r2SCAN+SOC run on trigonal In3Pd2PtY3 (space group P31m, #157), neutral hydrogen interstitial defect, 27-atom supercell finished: density of states within about 0.4 eV of the Fermi level = 0.570 states/eV per atom
r²SCAN run on orthorhombic SnZnNbTi (space group Pmmm, #47), neutral tin on the titanium site, 32-atom supercell finished: density of states within about 0.4 eV of the Fermi level = 0.476 states/eV per atom
GGA-PBEsol run on tetragonal Al13Mn4Si4 (space group I-4m2, #119) finished: density of states within about 0.4 eV of the Fermi level = 0.453 states/eV per atom, spin polarisation near the Fermi level = 5.58 %, largest spin moment on one atom = 0.348 μB
r²SCAN run on monoclinic Ir3Ru3V2 (space group Pm, #6) finished: density of states within about 0.4 eV of the Fermi level = 0.920 states/eV per atom